Calculations on platinum-site gallium in Nb-Pt compound NbPt₂ (No. 71) (1 in every 18 substituted) with PET-OMat-S (machine-learned potential) yield a substitution energy of 0.4 eV.
Calculations on Pd substituting for Cu (10-fold site) in Ir2Cu3Al5 (C2/m) (1 in 12) with DFT-HSE06 yield a substitution energy of -1.2 eV.
Calculations on the (101̄0) surface of Mg-La-Ir-Au compound Mg₃La₃Ir₂Au (No. 189) (19.6 Å thin film) with DFT-r2SCAN yield a calculated band gap of 0.0 eV.
Calculations on a (11-20) film of Ni-Ga-Al compound Ni₂Ga₂Al (about 8 Å thick, orientation given in the ordered crystal's axes, with silicon in place of the outermost aluminum) with DFT-r2SCAN yield a density of states within about 0.2 eV of the Fermi level of 0.403 states/eV per atom.